DFT results

[r²SCAN with HSE06 band edges] tetragonal perovskite lead(II) titanate, nickel replacing lead (NiPb), under the most favourable growth conditions for the dopant, Δμ_Ni = 0 eV and Δμ_Pb = -0.26 eV relative to the elemental phases (remark: a lower state may be missing; not checked against measurements): formation energy in the -2 charge state with the Fermi level at the valence band maximum = 6.46 eV
[HSE06] hafnium zirconate (space group P-1), interstitial iron atom (Fe_i), atomically ordered alloy, each species in equilibrium with its pure elemental phase (remark: a lower state may be missing; a hybrid suits this metal reservoir poorly; not checked against measurements): formation energy in the 0 charge state with the Fermi level at the valence band maximum = 3.86 eV, formation energy in the -1 charge state with the Fermi level at the valence band maximum = 8.84 eV
[r²SCAN with HSE06 band edges] rock-salt magnesium monoxide, cerium replacing magnesium (CeMg), under the most favourable growth conditions for the dopant, Δμ_Ce = -0.3 eV and Δμ_Mg = -0.03 eV relative to the elemental phases (remark: not checked against measurements): formation energy in the +1 charge state with the Fermi level at the valence band maximum = -1.38 eV
[r²SCAN with HSE06 band edges] anatase titanium(IV) oxide, interstitial sodium atom (Na_i), dopant-favourable growth limit, μ_Na − μ_Na(elemental) = -1.44 eV (remark: a lower state may be missing; not checked against measurements): formation energy in the +1 charge state with the Fermi level at the valence band maximum = -1.97 eV, defect formation enthalpy with the Fermi energy at midgap = -0.15 eV